{"compound": "AlB2-type scandium diboride", "method": "isotropic Eliashberg theory in r2SCAN", "T_c (isotropic Migdal–Eliashberg) [K]": 0.1}